Calculations on the (130) face of Bi3GaS6 in #36 (terminated by S over BiS, from the bulk band edges) with r2SCAN+rVV10 yield an ionization potential of 5.90 eV.
With HSE06 hybrid DFT, we obtain for a pair made of nitrogen replacing oxygen and yttrium replacing lanthanum in hexagonal La2O3 in #164 (remark: the host may rearrange around N_O–Y_La(+2); the host may rearrange around N_O(+2)) a binding energy (positive if they attract) (N_O(+2) + Y_La(0) → N_O–Y_La(+2)) of 0.40 eV.
Calculations on a pair made of beryllium replacing gallium and an interstitial fluorine atom in GaN with HSE06 hybrid DFT (remark: Be_Ga–F_i(+1) can rearrange into a lower defect; Be_Ga–F_i can rearrange into a lower defect) yield a net spin moment (charge +1) of 1 μB.
Calculations on a pair made of a vacancy on the nitrogen sublattice and an interstitial hydrogen atom in sinoite (Si2N2O) with HSE06 hybrid DFT (remark: v_N–H_i can rearrange into a lower defect; v_N can rearrange into a lower defect) yield a binding energy (positive if they attract) (v_N(+1) + H_i(+1) → v_N–H_i(+2)) of -0.15 eV and a binding energy (positive if they attract) (v_N(-1) + H_i(-1) → v_N–H_i(-2)) of 0.40 eV.